the reaction MoO2Cl2* + SiI3* → MoO2Cl* + SiClI3* on Si-terminated Mo3Si(110) by rev-vdW-DF2 (remark: this method puts whole depositions too far uphill) => reaction energy at infinite separation of the adsorbed species 0.10 eV
Pt (platinum) (Fm-3m, cubic), interstitial Cl (Cl_i) diffusion, P_HCl = P_H2 = 1 bar, hypothetical dilute solution with compound formation suppressed by RPBE + harmonic transition-state theory on rescaled r²SCAN geometries and vibrations (remark: not checked against measurements; run without spin, though r2SCAN would give the crystal moments; the small cell strains the interstitial, raising its energy; the small cell strains the saddle, raising its energy) => log₁₀ of the permeability Φ (atoms m⁻¹ s⁻¹) at 100 °C -79.0, log₁₀ of the permeability Φ (atoms m⁻¹ s⁻¹) at 400 °C -36.1, log₁₀ of the permeability Φ (atoms m⁻¹ s⁻¹) at 800 °C -16.1
clean α-Al2O3(0001), Hf atom (bonded to 4 Cl, and to 3 O of the surface) of intact adsorbed HfCl4, surface concentration Γ = 0.73 nm⁻² by r²SCAN ΔSCF on r²SCAN+rVV10 geometries (remark: not checked against measurements; at best metastable, as a reacted form is lower; less sure for a transition metal in a compound) => E_B(Hf 4f7/2) − E_B(Hf 4f7/2 of Hf bonded to 4 Cl in gas-phase HfCl4) -1.42 eV, Hf 4f7/2 BE shift, initial-state part (reference: Hf bonded to 4 Cl in gas-phase HfCl4) -0.31 eV, final-state effect on the Hf 4f7/2 core-electron binding energy shift from Hf bonded to 4 Cl in gaseous HfCl4 -1.11 eV
Ru at the Σ5 (001) twist grain boundary in fcc Cu, one impurity atom per 0.64 nm² by RPBE (remark: the same calculation in r2SCAN missed its lab check) => lowest segregation energy, referenced to a substitutional site in bulk Cu (negative values favour segregation) 0.03 eV
CH2NC(CH3)NC adsorbed on Ru(0001) by RPBE//rev-vdW-DF2 (remark: the same calculation in rev-vdW-DF2 missed its lab check) => E_f [CH4(g)/NH3(g)/H2(g) reference] 5.92 eV
Ta(NtBu)(NMe2)3 adsorbed on α-cristobalite SiO2(101) with 4.9 single silanols per nm², coverage 0.61 per nm², reacted: TaC10H29N4 (with H2 from the surface, on O) by HSE06-D3//r²SCAN+rVV10 (remark: the same calculation in r2SCAN+rVV10 missed its lab check; other products may be lower) => ΔE_ads, reactive, from the gas phase (exothermic < 0) -2.76 eV
unsupported 5-cation-layer ZrO2 (211) slab cleaved from the antipolar Pbca phase, indexed with a = 10.1 Å, b = 5.3 Å, c = 5.1 Å, no adsorbates by r²SCAN+rVV10 (remark: the same calculation in HSE06 missed its lab check; the k-mesh can miss a band edge) => average bulk-referenced IP of the two surfaces 7.42 eV
TiSi (titanium monosilicide) (Pnma, orthorhombic), freestanding nanowire (growth direction [010], diameter 0.56 nm), 6-atom Ti3Si3 repeat unit by DFT-r2SCAN (remark: not checked against measurements; magnetic here, unlike the bulk, perhaps spuriously) => excess energy with respect to bulk at 0 K 1.505 eV per atom, surface excess energy based on nominal area at 0 K 2.27 J/m2
ZrClBr⁺ formation from gas-phase ZrClBr2 (e⁻ + ZrClBr2 → ZrClBr⁺ + Br + 2e⁻) by r²SCAN-D4//ωB97X-D3(BJ) (remark: not checked against measurements) => thermochemical reaction threshold ΔE(0 K) 11.78 eV
single W atom on freestanding 1H-phase MoS2 monolayer with both S atoms removed from each of two neighbouring columns by HSE06+rVV10 on r²SCAN+rVV10 geometries (remark: the same calculation in r2SCAN+rVV10 missed its lab check) => E_b at the lowest-energy site, relative to the free atom (positive = bound) 6.85 eV, saddle-point energy for passing through, measured from the free-atom limit -4.82 eV, energy at the most stable site relative to an adatom on the pristine sheet -5.02 eV, relative energy of the pass-through transition state (zero: adatom on pristine sheet) -2.98 eV
rhombohedral lithium niobate (R3c, rhombohedral), substitutional Si impurity at the Li site (Si_Li) by DD-RSH-CAM (remark: a further charge may be stable) => maximum stable charge state 3 e, lowest stable charge state 0.00 e
amorphous In-Ga-Zn oxide (In:Ga:Zn = 5:1:6), Zn atom (bonded to 4 O; 3.75 Å from the defect) at an O vacancy holding one H (charge -1; as H on metal; the missing O was bonded to 1 In, 1 Ga and 1 Zn; nearest metals In at 1.7 Å, In at 2.0 Å, In at 2.3 Å, Zn at 2.3 Å and Zn at 3.7 Å) by DFT-r2SCAN (remark: such values missed their lab check; a learned potential made the glass; the structure isn't a minimum in HSE06; metals trap two of the electrons, and in HSE06 such forms are almost never as stable as charge +1) => ⁶⁷Zn quadrupole coupling C_Q (eQV_zz/h) -14.7 MHz, quadrupolar asymmetry parameter η_Q 0.45